Calculated properties

compound & symmetry & system & functional & result \\
\hline
ordered In0.4Ga0.6As & Imm2 & -1.6% biaxial strain in the (001) plane & GGA-PBE & E_strain 3.947 meV per atom; average in-plane stress (tensile positive) -1.492 GPa \\
ordered Mg0.5Cd0.5Te & P-4m2 & +2.4% uniaxial strain along [001], other dimensions held & SevenNet-l3i5 (machine-learned potential) & E_strain 2.636 meV per atom; uniaxial stress (tension positive) 0.977 GPa \\